First-principles data

* monoclinic HfO2 (space group P21/c), In on Hf's site next to La on Hf's site: HSE06 hybrid DFT (remark: the host may rearrange around In_Hf–La_Hf(+1); a lower state of In_Hf–La_Hf(+1) may be missing; the host may rearrange around In_Hf(+1)) complex binding energy (In_Hf⁺¹ + La_Hf⁰ -> (In_Hf–La_Hf)⁺¹, positive means attraction) 1.13 eV
* monoclinic ZrO2 (space group P21/c, No. 14), yttrium-lanthanum pair (Y_Zr–La_Zr): PBE0 (remark: the host may rearrange around La_Zr–Y_Zr(+1); the host may rearrange around La_Zr(+1)) complex binding energy (La_Zr⁺¹ + Y_Zr⁰ -> (La_Zr–Y_Zr)⁺¹, positive means attraction) 0.92 eV
* HfZrO4 (space group Pc), Al on Hf's site next to La on Zr's site, an ordered alloy: HSE06 hybrid DFT (remark: the host may rearrange around Al_Hf–La_Zr(+1); a lower state of Al_Hf–La_Zr(+1) may be missing; Al_Hf–La_Zr can rearrange into a lower defect; the host may rearrange around La_Zr(+1)) complex binding energy (Al_Hf⁰ + La_Zr⁺¹ -> (Al_Hf–La_Zr)⁺¹, positive means attraction) 1.82 eV
* α-quartz SiO2 (space group P3221), Hf on Si's site next to interstitial K: HSE06 hybrid DFT (remark: the host may rearrange around Hf_Si–K_i(-1); the host may rearrange around K_i(-1)) complex binding energy (Fermi energy at the conduction band edge, positive means attraction) 0.72 eV